Li6AsSb (space group P-6m2)
functional: rVV10
electron band mass: 0.29 m_e

orthorhombic Fe2LaPN (space group Cmcm)
functional: DFT-LDA
theoretical bandgap energy: 0.00 eV

tetragonal HgCuAgGeTe4 (space group I-4)
functional: HSE06 hybrid DFT
remark: doubtful
theoretical largest energy gap near the Fermi level: 0.344 eV
theoretical highest occupied to lowest unoccupied eigenvalue gap: 0.344 eV

hexagonal Ni6TiGe6(10-11) slab (space group P6/mmm), 3.8 Å film
functional: r2SCAN meta-GGA
net spin moment: 0.03 μB per atom

Nb5Cr4Fe (space group P4/mmm), (110) surface, 6.5 Å film
functional: HSE03
E_vac − E_F: 4.48 eV

triclinic Fe2MgP2O8 (space group P1), neutral missing O atom (site 7 of 8), 26-atom cell
functional: HSE06 hybrid DFT
net spin magnetic moment per cell: 16 Bohr magnetons
maximum atom-resolved spin moment: 3.431 Bohr magnetons

monoclinic GeSi5C5Sn (space group Pm), P substitutional on Sn, 1 in 4
functional: r²SCAN+SOC
N(E) within ~0.4 eV of E_F: 0.094 states/eV per atom

W3MoS3Te5 (space group P1), Cl substituting for S (site 3 of 3), 1 in 6
functional: rVV10
substitution energy E_sub: 1.06 eV